Relaxed structures from a DFT study of Mg on Ga's site next to Mg on Ga's site in GaN (P63mc)

They can include metastable forms and reference structures, such as a clean host or a free molecule. Learned potentials proposed many of the starting structures, and made any amorphous part.

A periodic cell (Ga148Mg2N150, charge -2), relaxed in DD-r2SCAN (18.4% exact exchange):
300
Lattice="15.8551 0 0 -7.9275 13.7309 0 0 0 15.4707" pbc="T T T"
Ga 3.179 1.822 0.004
Ga 6.344 1.829 0.004
Ga 9.51 1.83 0.003
Ga 4.748 4.573 0.002
Ga 7.926 4.577 0.002
Ga 11.104 4.573 0.001
Ga -3.172 7.326 0.003
Ga 3.173 7.325 0.002
Ga 6.341 7.323 0.002
Ga 9.512 7.324 0.002
Ga -4.754 10.069 0.004
Ga -1.587 10.069 0
Ga 1.586 10.069 -0.001
Ga 4.756 10.067 0.002
Ga 7.926 10.078 0.002
Ga -6.331 12.813 0.004
Ga -0.001 12.817 0
N 6.366 1.832 1.946
N 9.509 1.832 1.947
N 12.653 1.831 1.945
N 3.257 1.877 1.912
N -1.601 4.603 1.945
N 1.586 4.585 1.945
N 4.767 4.597 1.945
N 7.929 4.579 1.946
N 11.094 4.579 1.946
N -3.174 7.326 1.947
N 0 7.328 1.945
N 3.171 7.328 1.948
N 6.342 7.323 1.946
N 9.512 7.321 1.946
N -4.745 10.048 1.946
N 7.916 10.05 1.945
N -1.583 10.069 1.946
N 1.585 10.07 1.945
N 4.752 10.066 1.948
N -6.339 12.718 1.912
N -3.167 12.813 1.942
N 0.002 12.814 1.946
N 3.167 12.813 1.945
N 6.335 12.811 1.945
N -0.076 1.875 1.995
Mg 1.578 0.92 2.554
Ga 4.752 0.93 2.566
Ga 7.931 0.915 2.579
Ga 11.096 0.916 2.577
Ga 14.284 0.939 2.568
Ga -0.014 3.637 2.568
Ga 3.173 3.651 2.562
Ga 6.337 3.661 2.572
Ga 9.513 3.661 2.576
Ga 12.691 3.657 2.567
Ga -1.588 6.409 2.577
Ga 1.584 6.399 2.574
Ga 4.756 6.411 2.578
Ga 7.926 6.408 2.577
Ga 11.099 6.407 2.576
Ga -3.169 9.151 2.579
Ga 0 9.153 2.576
Ga 3.17 9.154 2.579
Ga 6.339 9.153 2.578
Ga 9.511 9.158 2.572
Ga -4.771 11.896 2.566
Ga -1.592 11.903 2.574
Ga 1.586 11.9 2.576
Ga 4.763 11.905 2.574
Ga 7.938 11.903 2.562
N 4.763 0.916 4.523
N 7.929 0.914 4.527
N 11.091 0.914 4.526
N 14.252 0.91 4.539
N -0.004 3.68 4.539
N 3.173 3.666 4.523
N 6.343 3.663 4.522
N 9.511 3.662 4.524
N 12.681 3.663 4.522
N -1.589 6.415 4.526
N 1.586 6.413 4.524
N 4.757 6.411 4.526
N 7.927 6.408 4.524
N 11.097 6.409 4.524
N -3.17 9.153 4.527
N 0 9.156 4.524
N 3.169 9.155 4.526
N 6.339 9.152 4.526
N 9.512 9.152 4.522
N -4.754 11.894 4.523
N -1.585 11.899 4.523
N 1.584 11.899 4.524
N 4.752 11.897 4.524
N 7.924 11.895 4.523
N 1.592 0.911 4.609
Ga 0.009 1.825 5.129
Ga 1.584 4.573 5.149
Ga -3.178 12.819 5.147
Ga 6.344 12.819 5.149
Ga 3.158 1.824 5.151
Ga 6.337 1.829 5.152
Ga 9.512 1.831 5.156
Ga 12.685 1.829 5.153
Ga -1.583 4.577 5.153
Ga 4.751 4.574 5.15
Ga 7.925 4.576 5.154
Ga 11.101 4.576 5.152
Ga -3.172 7.324 5.156
Ga 0 7.322 5.153
Ga 3.169 7.323 5.154
Ga 6.341 7.324 5.156
Ga 9.512 7.325 5.154
Ga -4.758 10.074 5.152
Ga -1.587 10.071 5.154
Ga 1.584 10.07 5.156
Ga 4.756 10.071 5.154
Ga 7.927 10.075 5.15
Ga -6.343 12.83 5.151
Ga -0.002 12.815 5.154
Ga 3.172 12.816 5.153
N -0.01 1.837 7.103
N 3.182 1.837 7.112
N 6.345 1.832 7.101
N 9.511 1.832 7.102
N 12.677 1.833 7.103
N -1.591 4.582 7.103
N 1.587 4.58 7.102
N 4.759 4.581 7.099
N 7.927 4.578 7.101
N 11.095 4.579 7.099
N -3.173 7.324 7.102
N -0.001 7.325 7.101
N 3.171 7.325 7.101
N 6.342 7.323 7.103
N 9.512 7.322 7.101
N -4.756 10.066 7.101
N -1.585 10.069 7.102
N 1.585 10.07 7.102
N 4.755 10.068 7.101
N 7.926 10.065 7.099
N -6.342 12.803 7.112
N -3.17 12.815 7.099
N 0 12.815 7.102
N 3.168 12.815 7.101
N 6.34 12.812 7.102
Ga 1.581 0.918 7.71
Ga 4.755 0.917 7.732
Ga 7.926 0.916 7.733
Ga 11.098 0.916 7.733
Ga 14.272 0.919 7.728
Ga -0.002 3.658 7.728
Ga 3.172 3.662 7.731
Ga 6.34 3.662 7.732
Ga 9.513 3.662 7.734
Ga 12.683 3.662 7.731
Ga -1.586 6.408 7.733
Ga 1.585 6.406 7.732
Ga 4.756 6.407 7.733
Ga 7.927 6.408 7.734
Ga 11.098 6.407 7.734
Ga -3.172 9.154 7.733
Ga -0.001 9.153 7.735
Ga 3.171 9.154 7.735
Ga 6.342 9.155 7.733
Ga 9.512 9.155 7.732
Ga -4.758 11.9 7.732
Ga -1.588 11.902 7.733
Ga 1.585 11.901 7.735
Ga 4.757 11.902 7.732
Ga 7.928 11.899 7.731
N 1.584 0.916 9.666
N 4.761 0.914 9.676
N 7.928 0.915 9.678
N 11.095 0.914 9.677
N 14.267 0.915 9.675
N -0.001 3.663 9.675
N 3.173 3.665 9.674
N 6.343 3.663 9.677
N 9.512 3.662 9.679
N 12.68 3.664 9.673
N -1.586 6.411 9.677
N 1.585 6.412 9.675
N 4.756 6.409 9.678
N 7.927 6.408 9.68
N 11.097 6.408 9.679
N -3.171 9.153 9.678
N 0 9.154 9.68
N 3.17 9.154 9.679
N 6.341 9.153 9.678
N 9.512 9.153 9.677
N -4.753 11.897 9.676
N -1.584 11.899 9.678
N 1.585 11.9 9.68
N 4.752 11.898 9.675
N 7.925 11.896 9.674
Ga 0.002 1.829 10.32
Ga 3.167 1.83 10.305
Ga 6.341 1.831 10.313
Ga 9.513 1.83 10.314
Ga 12.685 1.831 10.31
Ga -1.586 4.576 10.31
Ga 1.585 4.576 10.308
Ga 4.755 4.576 10.314
Ga 7.927 4.576 10.315
Ga 11.1 4.576 10.316
Ga -3.171 7.323 10.314
Ga 0 7.321 10.315
Ga 3.169 7.322 10.314
Ga 6.341 7.324 10.314
Ga 9.513 7.324 10.315
Ga -4.757 10.07 10.313
Ga -1.586 10.07 10.314
Ga 1.585 10.069 10.315
Ga 4.756 10.071 10.314
Ga 7.927 10.071 10.314
Ga -6.343 12.819 10.305
Ga -3.172 12.816 10.312
Ga -0.001 12.816 10.314
Ga 3.172 12.816 10.315
Ga 6.342 12.816 10.308
N 3.178 1.834 12.24
N 12.675 1.835 12.243
N -1.594 4.582 12.243
N 1.592 4.583 12.241
N -6.341 12.807 12.24
N 6.339 12.807 12.241
N 0.001 1.83 12.259
N 6.346 1.833 12.253
N 9.511 1.832 12.256
N 4.76 4.579 12.254
N 7.927 4.577 12.258
N 11.096 4.578 12.258
N -3.173 7.324 12.256
N 0 7.323 12.258
N 3.172 7.325 12.256
N 6.342 7.323 12.257
N 9.512 7.323 12.258
N -4.756 10.065 12.253
N -1.585 10.069 12.257
N 1.585 10.069 12.259
N 4.755 10.068 12.256
N 7.927 10.065 12.254
N -3.169 12.814 12.252
N 0 12.815 12.257
N 3.171 12.815 12.258
Ga 1.596 0.909 12.914
Ga 4.754 0.917 12.892
Ga 7.927 0.917 12.894
Ga 11.102 0.919 12.897
Ga 14.262 0.91 12.903
Ga 0.001 3.671 12.903
Ga 3.166 3.659 12.89
Ga 6.34 3.661 12.895
Ga 9.514 3.661 12.895
Ga 12.689 3.659 12.895
Ga -1.587 6.403 12.897
Ga 1.586 6.402 12.897
Ga 4.755 6.406 12.894
Ga 7.927 6.408 12.894
Ga 11.099 6.407 12.895
Ga -3.173 9.154 12.894
Ga -0.001 9.152 12.895
Ga 3.172 9.153 12.895
Ga 6.343 9.156 12.894
Ga 9.512 9.156 12.895
Ga -4.76 11.901 12.892
Ga -1.588 11.902 12.895
Ga 1.587 11.902 12.895
Ga 4.761 11.902 12.897
Ga 7.927 11.905 12.89
N 1.671 0.866 14.81
N 4.787 0.911 14.823
N 7.93 0.915 14.835
N 11.076 0.915 14.835
N 14.185 0.867 14.797
N 3.174 3.671 14.823
N 6.344 3.664 14.837
N 9.511 3.664 14.838
N 12.681 3.663 14.836
N 0 3.759 14.797
N -1.597 6.427 14.835
N 1.596 6.428 14.836
N 4.759 6.41 14.836
N 7.927 6.408 14.837
N 11.095 6.409 14.838
N -3.17 9.152 14.835
N 0 9.156 14.837
N 3.171 9.154 14.837
N 6.341 9.15 14.836
N 9.512 9.151 14.837
N -4.738 11.876 14.823
N -1.581 11.897 14.836
N 1.583 11.899 14.837
N 4.744 11.881 14.836
N 7.921 11.893 14.823
Mg -0.003 1.832 15.464
Ga 12.69 1.816 15.468
Ga -1.57 4.579 15.468
Ga 1.573 4.576 15.465
Ga 0 7.319 15.468
Ga -3.176 12.818 15.466
Ga 3.174 12.817 15.468
Ga 6.336 12.827 15.465

A periodic cell (Ga148Mg2N150, charge -2), relaxed in r2SCAN:
300
Lattice="15.919 0 0 -7.9595 13.7863 0 0 0 15.5531" pbc="T T T"
Ga 3.192 1.829 0.005
Ga 6.37 1.836 0.004
Ga 9.548 1.838 0.003
Ga 4.767 4.592 0.002
Ga 7.958 4.595 0.002
Ga 11.149 4.592 0.001
Ga -3.185 7.356 0.003
Ga 3.185 7.355 0.003
Ga 6.367 7.353 0.002
Ga 9.55 7.354 0.002
Ga -4.773 10.109 0.004
Ga -1.593 10.11 0
Ga 1.592 10.11 0
Ga 4.775 10.107 0.003
Ga 7.958 10.119 0.002
Ga -6.356 12.865 0.005
Ga -0.001 12.868 0.001
N 3.268 1.883 1.922
N -6.365 12.772 1.922
N 6.392 1.839 1.955
N 9.547 1.839 1.956
N 12.705 1.838 1.954
N -0.075 1.881 2.003
N -1.607 4.622 1.954
N 1.592 4.602 1.954
N 4.786 4.615 1.954
N 7.961 4.598 1.955
N 11.139 4.598 1.955
N -3.187 7.355 1.956
N 0 7.357 1.954
N 3.184 7.357 1.957
N 6.367 7.353 1.955
N 9.55 7.35 1.955
N -4.764 10.088 1.955
N -1.59 10.109 1.955
N 1.591 10.11 1.954
N 4.772 10.107 1.957
N 7.948 10.091 1.954
N -3.181 12.865 1.951
N 0.001 12.865 1.955
N 3.18 12.865 1.954
N 6.361 12.864 1.954
Mg 1.584 0.923 2.57
Ga 4.771 0.934 2.579
Ga 7.963 0.919 2.594
Ga 11.141 0.92 2.591
Ga 14.342 0.945 2.583
Ga -0.015 3.65 2.583
Ga 3.186 3.665 2.576
Ga 6.363 3.675 2.586
Ga 9.552 3.676 2.59
Ga 12.742 3.672 2.582
Ga -1.594 6.435 2.591
Ga 1.59 6.424 2.588
Ga 4.775 6.436 2.592
Ga 7.958 6.434 2.591
Ga 11.144 6.433 2.59
Ga -3.182 9.188 2.594
Ga 0 9.19 2.59
Ga 3.183 9.191 2.593
Ga 6.365 9.189 2.592
Ga 9.55 9.195 2.586
Ga -4.791 11.945 2.579
Ga 1.593 11.948 2.59
Ga -1.598 11.952 2.589
Ga 4.783 11.954 2.588
Ga 7.971 11.951 2.576
N 4.781 0.92 4.546
N 7.96 0.918 4.549
N 11.136 0.918 4.549
N 3.185 3.68 4.545
N 6.368 3.677 4.545
N 9.55 3.677 4.547
N 12.733 3.677 4.545
N -1.595 6.44 4.549
N 1.592 6.438 4.547
N 4.776 6.437 4.548
N 7.958 6.434 4.547
N 11.142 6.435 4.547
N -3.183 9.19 4.549
N 0 9.192 4.547
N 3.182 9.192 4.548
N 6.365 9.189 4.548
N 9.55 9.19 4.545
N -4.774 11.943 4.546
N -1.591 11.948 4.546
N 1.59 11.947 4.547
N 4.772 11.945 4.547
N 7.957 11.944 4.545
N 1.598 0.915 4.631
N 14.31 0.914 4.562
N -0.004 3.694 4.562
Ga 0.01 1.832 5.159
Ga 3.169 1.831 5.181
Ga 6.362 1.836 5.18
Ga 9.55 1.838 5.184
Ga 12.737 1.836 5.182
Ga -1.589 4.595 5.182
Ga 1.59 4.591 5.178
Ga 4.769 4.592 5.178
Ga 7.957 4.595 5.181
Ga 11.146 4.594 5.18
Ga -3.184 7.354 5.184
Ga 0 7.351 5.181
Ga 3.182 7.352 5.182
Ga 6.366 7.353 5.184
Ga 9.551 7.355 5.181
Ga -4.777 10.115 5.18
Ga -1.593 10.112 5.182
Ga 1.591 10.11 5.183
Ga 4.775 10.112 5.182
Ga 7.959 10.117 5.178
Ga -6.369 12.883 5.181
Ga -3.191 12.871 5.175
Ga -0.002 12.867 5.182
Ga 3.185 12.868 5.181
Ga 6.37 12.871 5.178
N -0.01 1.844 7.141
N 6.37 1.839 7.137
N 9.55 1.839 7.139
N 12.728 1.84 7.141
N -1.597 4.6 7.141
N 1.593 4.598 7.14
N 4.778 4.599 7.136
N 7.959 4.596 7.137
N 11.14 4.597 7.136
N -3.186 7.353 7.139
N -0.001 7.355 7.137
N 3.184 7.354 7.138
N 6.368 7.353 7.139
N 9.55 7.352 7.137
N -4.775 10.107 7.137
N -1.592 10.11 7.138
N 1.591 10.11 7.139
N 4.774 10.109 7.138
N 7.958 10.106 7.136
N -3.183 12.867 7.135
N 0 12.867 7.138
N 3.182 12.867 7.137
N 6.366 12.864 7.14
N 3.194 1.845 7.15
N -6.368 12.855 7.15
Ga 1.588 0.921 7.755
Ga 4.774 0.92 7.775
Ga 7.958 0.92 7.775
Ga 11.143 0.92 7.775
Ga 14.329 0.922 7.772
Ga -0.002 3.672 7.772
Ga 3.184 3.676 7.775
Ga 6.366 3.676 7.774
Ga 9.551 3.677 7.776
Ga 12.734 3.677 7.774
Ga -1.593 6.433 7.775
Ga 1.591 6.431 7.774
Ga 4.775 6.433 7.775
Ga 7.959 6.434 7.776
Ga 11.142 6.433 7.776
Ga -3.185 9.191 7.775
Ga -0.001 9.19 7.777
Ga 3.184 9.191 7.776
Ga 6.368 9.192 7.775
Ga 9.55 9.192 7.774
Ga -4.778 11.948 7.775
Ga -1.595 11.95 7.774
Ga 1.592 11.949 7.777
Ga 4.777 11.95 7.774
Ga 7.96 11.947 7.775
N 1.591 0.92 9.719
N 4.78 0.917 9.728
N 7.96 0.919 9.729
N 11.14 0.918 9.727
N 14.325 0.919 9.727
N -0.001 3.678 9.727
N 3.186 3.68 9.726
N 6.368 3.677 9.728
N 9.551 3.677 9.729
N 12.732 3.678 9.724
N -1.592 6.437 9.727
N 1.591 6.438 9.726
N 4.776 6.435 9.729
N 7.959 6.434 9.73
N 11.142 6.434 9.729
N -3.183 9.19 9.729
N 0 9.191 9.73
N 3.183 9.191 9.73
N 6.366 9.19 9.729
N 9.551 9.19 9.728
N -4.772 11.945 9.728
N -1.591 11.947 9.728
N 1.591 11.948 9.73
N 4.772 11.946 9.726
N 7.957 11.944 9.726
Ga 0.002 1.837 10.378
Ga 3.18 1.837 10.363
Ga 6.366 1.838 10.369
Ga 9.552 1.838 10.37
Ga 12.736 1.839 10.366
Ga -1.592 4.594 10.366
Ga 1.591 4.595 10.365
Ga 4.774 4.595 10.37
Ga 7.958 4.595 10.371
Ga 11.145 4.595 10.372
Ga -3.183 7.352 10.37
Ga 0 7.351 10.371
Ga 3.182 7.352 10.37
Ga 6.366 7.353 10.37
Ga 9.551 7.354 10.371
Ga -4.777 10.111 10.369
Ga -1.593 10.11 10.37
Ga 1.592 10.11 10.371
Ga 4.776 10.111 10.37
Ga 7.959 10.112 10.37
Ga -6.369 12.87 10.363
Ga -3.185 12.868 10.369
Ga -0.001 12.867 10.37
Ga 3.185 12.868 10.371
Ga 6.368 12.868 10.365
N 0.001 1.837 12.326
N 3.191 1.841 12.306
N 6.372 1.84 12.318
N 9.55 1.839 12.32
N 12.726 1.843 12.308
N -1.601 4.6 12.308
N 1.598 4.602 12.306
N 4.779 4.598 12.319
N 7.959 4.596 12.322
N 11.141 4.597 12.322
N -3.186 7.353 12.32
N 0 7.353 12.322
N 3.185 7.354 12.32
N 6.368 7.353 12.321
N 9.551 7.352 12.322
N -4.776 10.105 12.317
N -1.592 10.11 12.322
N 1.592 10.11 12.323
N 4.775 10.108 12.32
N 7.959 10.106 12.319
N -6.367 12.859 12.306
N -3.182 12.866 12.317
N 0 12.867 12.322
N 3.184 12.867 12.322
N 6.365 12.858 12.306
Ga 1.604 0.912 12.986
Ga 4.773 0.921 12.962
Ga 7.959 0.921 12.964
Ga 11.147 0.922 12.966
Ga 14.318 0.913 12.974
Ga 0.001 3.687 12.974
Ga 3.179 3.674 12.96
Ga 6.365 3.675 12.965
Ga 9.552 3.676 12.964
Ga 12.74 3.674 12.965
Ga -1.593 6.429 12.966
Ga 1.593 6.428 12.967
Ga 4.774 6.432 12.964
Ga 7.959 6.434 12.963
Ga 11.144 6.433 12.964
Ga -3.186 9.19 12.964
Ga -0.001 9.189 12.965
Ga 3.185 9.19 12.964
Ga 6.368 9.192 12.964
Ga 9.551 9.193 12.965
Ga -4.779 11.949 12.962
Ga -1.595 11.95 12.965
Ga 1.593 11.95 12.964
Ga 4.781 11.95 12.967
Ga 7.959 11.953 12.96
N 1.675 0.871 14.891
N 4.806 0.915 14.902
N 7.962 0.918 14.913
N 11.121 0.919 14.913
N 14.244 0.871 14.876
N 3.186 3.685 14.902
N 6.369 3.678 14.915
N 9.549 3.678 14.916
N 12.733 3.677 14.914
N 0 3.772 14.876
N 4.778 6.436 14.914
N 7.959 6.434 14.915
N 11.14 6.434 14.916
N -1.603 6.453 14.913
N 1.602 6.454 14.914
N -3.182 9.189 14.913
N 0 9.193 14.915
N 3.183 9.191 14.915
N 6.366 9.187 14.914
N 9.55 9.189 14.915
N -4.757 11.924 14.902
N -1.587 11.945 14.914
N 1.59 11.947 14.915
N 4.763 11.929 14.914
N 7.953 11.942 14.902
Mg -0.004 1.84 15.548
Ga 1.578 4.595 15.547
Ga -3.189 12.87 15.549
Ga 6.361 12.879 15.547
Ga 12.741 1.823 15.55
Ga -1.576 4.598 15.55
Ga 0 7.349 15.551
Ga 3.187 12.869 15.551

A periodic cell (Ga148Mg2N150, charge -1, net moment 1 μB), relaxed in HSEsol:
300
Lattice="15.8109 0 0 -7.9054 13.6926 0 0 0 15.4283" pbc="T T T"
Ga -0.001 1.824 -0.001
Ga 3.158 1.829 0.001
Ga 9.488 1.832 0
Ga 12.649 1.825 0.001
Ga -1.588 4.559 -0.001
Ga 1.584 4.551 0.002
Ga 4.744 4.564 -0.001
Ga 11.063 4.559 0
Ga 0.01 7.242 0.027
Ga 3.165 7.301 0.001
Ga 6.325 7.302 -0.001
Ga 4.756 10.045 0.002
Ga 7.9 10.043 0.001
Ga 1.638 10.062 0.027
Ga 3.163 12.788 -0.001
Ga 6.325 12.781 -0.001
N 0.001 1.824 1.94
N 3.162 1.824 1.941
N 6.325 1.826 1.936
N 9.489 1.828 1.942
N 12.651 1.824 1.941
N -1.581 4.558 1.942
N 1.584 4.558 1.943
N 4.744 4.563 1.94
N 7.905 4.564 1.939
N 11.067 4.561 1.942
N -3.163 7.294 1.937
N 3.164 7.301 1.944
N 6.325 7.302 1.94
N 9.486 7.301 1.936
N -4.741 10.039 1.933
N 4.75 10.042 1.943
N 7.906 10.042 1.941
N -6.323 12.779 1.936
N -3.159 12.779 1.933
N 0.007 12.784 1.937
N 3.167 12.782 1.942
N 6.326 12.78 1.94
N 0.006 7.285 1.961
N -1.56 10.029 1.979
N 1.599 10.045 1.961
Ga 1.582 0.91 2.569
Ga 4.746 0.907 2.565
Ga 7.906 0.911 2.567
Ga 11.068 0.914 2.572
Ga 14.231 0.912 2.572
Ga 0 3.649 2.572
Ga 3.165 3.647 2.573
Ga 6.325 3.649 2.569
Ga 12.648 3.65 2.572
Ga 9.486 3.651 2.572
Ga -1.587 6.386 2.574
Ga 1.588 6.382 2.582
Ga 4.746 6.388 2.572
Ga 7.907 6.39 2.569
Ga 11.069 6.39 2.567
Ga -3.144 9.129 2.555
Ga 0.001 9.127 2.573
Ga 3.173 9.126 2.582
Ga 6.329 9.128 2.573
Ga 9.493 9.129 2.565
Ga -4.737 11.863 2.559
Ga -1.573 11.851 2.555
Ga 1.581 11.874 2.574
Ga 4.745 11.868 2.572
Ga 7.909 11.867 2.569
N 1.58 0.912 4.509
N 4.743 0.914 4.507
N 7.906 0.915 4.508
N 11.068 0.913 4.511
N 14.23 0.912 4.511
N 0 3.65 4.512
N 3.163 3.65 4.512
N 6.324 3.652 4.509
N 9.486 3.652 4.511
N 12.648 3.65 4.511
N -1.58 6.387 4.514
N 1.585 6.386 4.519
N 4.745 6.389 4.512
N 7.905 6.389 4.509
N 11.066 6.388 4.508
N -3.164 9.125 4.508
N 0.012 9.121 4.52
N 3.167 9.127 4.519
N 6.325 9.128 4.512
N 9.486 9.127 4.507
N -4.743 11.867 4.503
N -1.579 11.87 4.508
N 1.583 11.867 4.514
N 4.745 11.867 4.512
N 7.905 11.867 4.509
Ga 0.001 1.825 5.144
Ga 3.163 1.824 5.14
Ga 6.324 1.825 5.139
Ga 9.486 1.825 5.142
Ga 12.649 1.825 5.144
Ga -1.581 4.563 5.144
Ga 1.582 4.561 5.146
Ga 4.744 4.563 5.143
Ga 7.905 4.564 5.142
Ga 11.067 4.565 5.142
Ga -3.163 7.304 5.139
Ga 0.002 7.302 5.149
Ga 3.164 7.301 5.148
Ga 6.325 7.302 5.143
Ga 9.487 7.303 5.139
Ga -4.74 10.04 5.134
Ga -1.577 10.039 5.13
Ga 1.582 10.04 5.149
Ga 4.746 10.042 5.146
Ga 7.908 10.041 5.14
Ga -6.322 12.778 5.138
Ga -3.16 12.778 5.134
Ga -0.002 12.78 5.139
Ga 3.163 12.78 5.144
Ga 6.325 12.779 5.144
N -0.001 1.826 7.082
N 3.16 1.827 7.079
N 6.324 1.828 7.077
N 9.486 1.827 7.08
N 12.648 1.826 7.082
N -1.582 4.562 7.081
N 1.58 4.564 7.083
N 4.742 4.565 7.082
N 7.904 4.565 7.081
N 11.066 4.564 7.08
N -3.164 7.301 7.076
N -0.001 7.304 7.087
N 3.162 7.302 7.084
N 6.323 7.303 7.082
N 9.484 7.302 7.077
N -4.747 10.042 7.073
N -1.581 10.041 7.075
N 1.579 10.041 7.087
N 4.743 10.042 7.083
N 7.903 10.042 7.079
N -6.327 12.781 7.077
N -3.165 12.782 7.073
N 0 12.782 7.076
N 3.163 12.781 7.081
N 6.323 12.78 7.082
Ga 1.58 0.913 7.713
Ga 4.742 0.913 7.709
Ga 7.904 0.913 7.712
Ga 11.066 0.913 7.715
Ga 14.229 0.913 7.715
Ga -0.002 3.652 7.717
Ga 3.161 3.652 7.715
Ga 6.323 3.651 7.714
Ga 9.486 3.652 7.713
Ga 12.648 3.652 7.715
Ga -1.583 6.39 7.714
Ga 1.579 6.391 7.718
Ga 4.742 6.39 7.718
Ga 7.905 6.391 7.714
Ga 11.067 6.391 7.712
Ga -3.163 9.129 7.706
Ga -0.005 9.131 7.732
Ga 3.16 9.129 7.718
Ga 6.323 9.129 7.715
Ga 9.486 9.129 7.709
Ga -4.744 11.867 7.707
Ga -1.583 11.867 7.706
Ga 1.579 11.868 7.714
Ga 4.741 11.868 7.717
Ga 7.905 11.867 7.713
N 4.74 0.921 9.644
N 7.903 0.918 9.648
N -1.587 6.386 9.645
N 11.062 6.389 9.648
N -3.176 9.126 9.637
N 9.478 9.127 9.644
N -4.749 11.87 9.642
N -1.586 11.879 9.637
N 1.581 11.874 9.645
N 1.578 0.915 9.651
N 11.066 0.915 9.651
N 14.228 0.914 9.653
N -0.003 3.652 9.655
N 3.161 3.653 9.652
N 6.322 3.653 9.652
N 9.484 3.653 9.651
N 12.646 3.651 9.651
N 1.582 6.389 9.651
N 4.742 6.391 9.655
N 7.902 6.39 9.652
N -0.009 9.133 9.673
N 3.163 9.127 9.651
N 6.322 9.128 9.652
N 4.741 11.868 9.655
N 7.902 11.868 9.651
Ga -0.002 1.827 10.287
Ga 3.16 1.828 10.284
Ga 6.322 1.826 10.285
Ga 9.484 1.826 10.285
Ga 12.646 1.827 10.286
Ga -1.585 4.567 10.29
Ga 1.579 4.567 10.29
Ga 4.741 4.565 10.287
Ga 7.904 4.565 10.285
Ga 11.065 4.566 10.285
Ga -3.164 7.304 10.281
Ga -0.006 7.295 10.303
Ga 3.158 7.305 10.291
Ga 6.322 7.304 10.287
Ga 9.485 7.304 10.285
Ga -4.751 10.043 10.279
Ga 1.585 10.05 10.303
Ga 4.74 10.041 10.29
Ga 7.902 10.042 10.284
Ga -1.609 10.057 10.302
Ga -6.326 12.78 10.284
Ga -3.167 12.785 10.279
Ga -0.002 12.781 10.281
Ga 3.157 12.782 10.29
Ga 6.322 12.78 10.287
N -0.003 1.825 12.225
N 3.155 1.832 12.221
N 6.322 1.83 12.223
N 9.486 1.831 12.222
N 12.647 1.826 12.224
N -1.593 4.547 12.226
N 1.587 4.549 12.226
N 4.743 4.565 12.226
N 7.903 4.565 12.223
N 11.062 4.562 12.222
N -0.004 7.219 12.215
N -3.169 7.293 12.211
N 3.162 7.302 12.23
N 6.323 7.302 12.226
N 9.481 7.302 12.223
N -4.786 10.049 12.206
N 4.759 10.043 12.226
N 7.896 10.044 12.221
N -1.692 10.105 12.204
N 1.651 10.086 12.215
N -6.333 12.785 12.222
N -3.19 12.813 12.206
N 0.005 12.791 12.211
N 3.171 12.799 12.226
N 6.323 12.782 12.225
Ga -3.198 9.133 12.847
Mg -0.039 9.15 12.78
Ga -4.745 11.868 12.848
Ga -1.603 11.895 12.847
Ga 1.579 0.914 12.855
Ga 4.735 0.922 12.856
Ga 7.904 0.912 12.856
Ga 11.066 0.92 12.857
Ga 14.227 0.914 12.855
Ga 3.162 3.65 12.857
Ga 12.642 3.649 12.857
Ga -0.003 3.653 12.855
Ga 6.324 3.652 12.857
Ga 9.484 3.653 12.856
Ga -1.582 6.384 12.852
Ga 1.571 6.383 12.85
Ga 4.74 6.392 12.857
Ga 7.904 6.39 12.857
Ga 11.067 6.391 12.856
Ga 3.163 9.14 12.85
Ga 6.325 9.129 12.857
Ga 9.474 9.13 12.856
Ga 1.586 11.87 12.852
Ga 4.74 11.868 12.855
Ga 7.903 11.867 12.855
N 1.578 0.914 14.796
N 4.731 0.938 14.795
N 7.917 0.936 14.794
N 11.07 0.919 14.798
N 14.229 0.913 14.796
N -0.002 3.649 14.798
N 12.644 3.646 14.798
N 3.164 3.652 14.798
N 6.324 3.656 14.796
N 9.484 3.653 14.796
N -1.586 6.38 14.801
N 1.596 6.37 14.799
N 4.745 6.389 14.798
N 7.901 6.388 14.796
N 11.053 6.368 14.794
N -3.257 9.072 14.753
N 3.187 9.125 14.799
N 6.324 9.126 14.798
N 9.458 9.126 14.795
N -4.746 11.868 14.79
N 1.587 11.876 14.801
N 4.744 11.869 14.798
N 7.903 11.868 14.796
N -1.58 11.977 14.753
N 0.116 9.061 14.885
Ga 6.325 1.826 15.422
Ga 7.905 4.564 15.427
Ga -3.178 7.304 15.415
Ga 9.486 7.302 15.422
Ga -4.752 10.028 15.412
Mg -1.641 10.075 15.363
Ga -6.32 12.777 15.422
Ga -3.155 12.793 15.412
Ga -0.01 12.793 15.415
